Calculated properties

We ran rev-vdW-DF2//r2SCAN+rVV10 on the reaction GaCl3 → GaCl2* + Cl* at a full inhibitor layer of aniline (bound by aniline + OH* → C6H6N* + H2O; 4.2 per nm²) on a-HfO₂ slab with 6.7 surface OH per nm² (1.19 nm² surface unit cell) (remark: not checked against measurements; one patch of a glass that a learned potential made) and found that its ΔEr for forming the adsorbed products from the non-interacting reactants is 0.01 eV.
We ran rev-vdW-DF2//r2SCAN+rVV10 on the reaction [C3H7O]* + Hf(NMe2)4 → NMe2* + [C3H7O]Hf(NMe2)3 (Hf(NMe2)4 = tetrakis(dimethylamido)hafnium) at a full inhibitor layer of isopropanol (bound by iPrOH → C3H7O* + ½ H2; 3.4 per nm²) on clean copper (111) surface (1.48 nm² surface unit cell) (remark: not checked against measurements) and found that its ΔEr for forming the adsorbed products from the non-interacting reactants is -0.68 eV and its overall reaction energy, separated reactants to separated products is -0.11 eV.
We ran optB88-vdW//r2SCAN+rVV10 on the reaction [C6H5N]H* + Ta(NtBu)(NMe2)3 → [C6H5N]Ta(NtBu)(NMe2)2* + HNMe2 (Ta(NtBu)(NMe2)3 = (tert-butylimido)tris(dimethylamido)tantalum) at a full inhibitor layer of aniline (bound by aniline → C6H6N* + ½ H2; 2.7 per nm²), less one molecule per cell, on bare W(110) (1.48 nm² cell) (remark: not checked against measurements) and found that its ΔEr for forming the adsorbed products from the non-interacting reactants is -1.33 eV and its overall reaction energy, separated reactants to separated products is -0.91 eV.
When the reaction AlH3(NMe3) → AlH2(NMe3)* + H* (AlH3(NMe3) = trihydrido(trimethylamine)aluminium) on bare TiN(100) (1.16 nm² cell) is calculated with RPBE//r2SCAN+rVV10 (remark: not checked against measurements; its electronic state is in doubt), the ΔEr for forming the adsorbed products from the non-interacting reactants is 0.35 eV.
When the reaction Mo(C6H6)2 → Mo(C6H6)* + C6H6 on a-MoO₃ surface (4.1 OH nm⁻²) representing the native oxide of molybdenum (1.46 nm² surface unit cell) is calculated with optB88-vdW//r2SCAN+rVV10 (remark: not checked against measurements; a structure isn't fully relaxed; one patch of a glass that a learned potential made; other bonds change too), the overall reaction energy, separated reactants to separated products is -1.40 eV.
When the reaction Si-H* + RuO4 → Si-(RuO4·H)* on OH- and H-passivated Si(100)-(2×1) with one of each on every dimer and the OH groups lined up on a single side of the row (1.18 nm² surface unit cell) is calculated with rev-vdW-DF2//r2SCAN+rVV10 (remark: not checked against measurements; a structure isn't fully relaxed; its electronic state is in doubt; other bonds change too), the ΔEr for forming the adsorbed products from the non-interacting reactants is -2.81 eV.
We ran rev-vdW-DF2//r2SCAN+rVV10 on the reaction C6H9* + H2 → BuCCH + H* at a full inhibitor layer of 1-hexyne (bound by BuCCH → C6H9* + ½ H2; 6.3 per nm²) on clean ruthenium (0001) surface (1.57 nm² surface unit cell) (remark: r2SCAN+rVV10 missed its lab check on layers' densities and losses) and found that its ΔEr for forming the adsorbed products from the non-interacting reactants is -0.25 eV, its overall reaction energy, separated reactants to separated products is 1.33 eV and its ΔE_des (gaseous product) is 1.58 eV.
When the reaction O-[C3H9Si]* + Al(iBu)3 → O-Al(iBu)2* + [C3H9Si]iBu (Al(iBu)3 = triisobutylaluminium) at a full inhibitor layer of (dimethylamino)trimethylsilane (bound by SiMe3(NMe2) + H* → SiC3H9* + C2H7N; 2.8 per nm²), less one molecule per cell, on amorphous SiO2 with 4.1 OH per nm² (1.45 nm² cell) is calculated with r2SCAN+rVV10 (remark: not checked against measurements; includes a rearrangement of the surface; one patch of a glass that a learned potential made; the slab has a lower form), the ΔEr for forming the adsorbed products from the non-interacting reactants is -0.94 eV and the overall reaction energy, separated reactants to separated products is -1.19 eV.
We ran rev-vdW-DF2//r2SCAN+rVV10 on the reaction MoCl5 → MoCl4* + Cl* at a full inhibitor layer of 3-hexyne (bound by hexyne → C6H9* + ½ H2; 3.2 per nm²) on clean distorted cubic-phase TaN(100) (1.54 nm² surface unit cell) (remark: not checked against measurements; its electronic state is in doubt; the ideal slab's distortion is peculiar to this cell; the inhibitors move aside, over an unknown barrier) and found that its ΔEr for forming the adsorbed products from the non-interacting reactants is 0.45 eV.